Simulation summary

When Al4Si4C7 (R-3m, No. 166) is calculated with HSE06, the magnetic moment is 0.00 μB/atom.
We ran r²SCAN on Bi4Ru3IrO14 (R-3m) and found that its magnetic moment is 0.00 μB/atom.
When ScMo(BO3)2 (R-3, No. 148) is calculated with HSE06, the magnetic moment is 0.00 μB/atom.
When double perovskite Ca3WO6 is calculated with HSE06, the magnetic moment is 0.00 μB/atom.
We ran r2SCAN+rVV10 on PdSbAs (P213) and found that its magnetic moment is 0.00 μB/atom.
We ran r²SCAN on ZnTi2N3 (R3m) and found that its magnetic moment is 0.00 μB/atom.
When Sr3La2Te10 (I4/mmm, No. 139) is calculated with rev-vdW-DF2, the magnetic moment is 0.00 μB/atom.
When Na3HTe (Pnma, No. 62) is calculated with r²SCAN, the magnetic moment is 0.00 μB/atom.
We ran PBEsol on Co2Ni2ZnSi5 (P-3m1, No. 164) and found that its magnetic moment is 0.00 μB/atom.
We ran r²SCAN on Mn4Ga3Ge (I4/mmm, No. 139) and found that its magnetic moment is 0.00 μB/atom.
We ran r2SCAN+rVV10 on Ga5P3Se3 (Pmm2, No. 25) and found that its magnetic moment is 0.00 μB/atom.
When Zn10Si9P16Te4 (I-4, No. 82) is calculated with r2SCANh, the magnetic moment is 0.00 μB/atom.
When RbErBeCl6 (P3, No. 143) is calculated with r2SCAN+rVV10 (remark: 4f moments left out), the magnetic moment is 0.00 μB/atom.
When RbTlCdSe3 (C2, No. 5) is calculated with r2SCAN+rVV10, the magnetic moment is 0.00 μB/atom.
When Be3PoTe2 (Cmc21, No. 36) is calculated with r2SCAN+rVV10, the magnetic moment is 0.00 μB/atom.
We ran r2SCAN+rVV10 on RhTa5O10F8 (P-1, No. 2) and found that its magnetic moment is 0.00 μB/atom.